Simulation summary

Formula, Symmetry, System, Theory, Remark, Result
monoclinic Ba2TiS4, #11, Ba self-interstitial, r2SCAN+rVV10 with HSE06 band edges, further charges may be stable, trap level E_t − E_v (+/2+) 2.46 eV; trap depth E_c − E_t (+/2+) 0.84 eV
monoclinic zirconium(IV) oxide, -, "interstitial vanadium diffusion, charge state +5", HSE06, -, migration barrier height along [1 0 1] 2.16 eV
orthorhombic ZrTa2C (010), #65, "outermost layer Ta, subsurface ZrC", r²SCAN, -, change in distance of the outermost Ta atoms from the slab midplane on relaxation -0.10 angstrom
triclinic K6Pb2O5 (12-2), #2, "outermost layer O, subsurface K6Pb2O4", r²SCAN, -, energy of occupied surface states above the valence band maximum 0.81 eV; onset of empty surface states below the bulk CB edge 1.21 eV; average surface stress (f_xx + f_yy)/2 (positive in tension) 0.4 N/m
rhombohedral B4C, R-3m, "(01-12) surface, ending in B over 2 B, from the bulk band edges", HSE06, -, CBM depth below vacuum 3.38 eV
tetragonal ordered CdTe0.25Se0.25S0.5, #121, F atom occupying a Se lattice site, r2SCAN+rVV10 with HSE06 band edges, -, emission FWHM at 300 K for hole capture in charge state -1 0.38 eV
Sb4As2Se3, C2/m, "(10-1) surface, ending in half a plane of Se over Se and Sb", r2SCAN+rVV10, -, E_surf 0.22 J/m2
hexagonal LaPt2Zn3 (10-11), #191, "outermost layer half a layer of Zn, subsurface Pt", r²SCAN, -, change in distance of the outermost Zn atoms from the slab midplane on relaxation -0.13 angstrom
wurtzite beryllium monoxide, #186, N atom occupying an O lattice site, HSE06, -, "E_ZPL (electron capture, initial charge 0) 6.87 eV; relaxation energy for electron capture in charge state 0 1.71 eV; avg. phonon energy (e⁻ capture at q = 0) 107 meV; Huang–Rhys factor S (lower bound, electron capture, q = 0) 15.9; classical nonradiative multiphonon (NMP) barrier for electron capture in charge state 0 3.90 eV; peak photon energy emitted if electron capture by the 0 charge state is radiative 5.16 eV"
Mo3SSe3, R-3, random alloy, r²SCAN, -, average volume per atom 21.4 Å3/atom
hexagonal SrV6O11, #194, -, r²SCAN, -, saturation magnetization 0.62 T; spin polarization at E_F 100 %
wurtzite aluminium nitride, #186, defect pair of a Si atom occupying an Al lattice site and a vacant N site, r²SCAN, -, metastable trap level E_t − E_v (2+/3+) -0.10 eV; metastable trap level E_t − E_v (2−/−) 4.59 eV; metastable trap level E_t − E_v (3−/2−) 4.52 eV
trigonal PbGd2Br2, #164, -, HSE06, -, calculated single-layer band gap 0.35 eV
monoclinic Ca2P2S6, #14, "Br atom occupying a S lattice site, reduced coordinates (0.38, 0.01, 0.76), position 4e", r2SCAN with HSE06 band edges, -, "ZPL (h⁺ capture at q = 0) 2.22 eV; reorganisation energy λ for hole capture by a centre of charge 0 0.95 eV; mean phonon energy ħω for hole capture at q = 0 23 meV; lower-bound estimate of the Huang–Rhys parameter S for hole trapping in charge state 0 41.4; classical barrier for nonradiative hole capture in charge state 0 0.42 eV; free-to-bound emission peak (radiative hole capture, initial q = 0) 1.27 eV"
α-MgPd3 (001), -, "outermost layer MgPd, subsurface 2 Pd", r²SCAN, -, work function 4.38 eV
tetragonal Ag2BeGeS4, #82, "Sr atom occupying an Ag lattice site, crystallographic site 2c, frac. coords. [0, 0.5, 0.25]", r2SCAN with HSE06 band edges, further charges may be stable, trap level E_t − E_v (−/+) 2.15 eV; trap depth E_c − E_t (−/+) 0.51 eV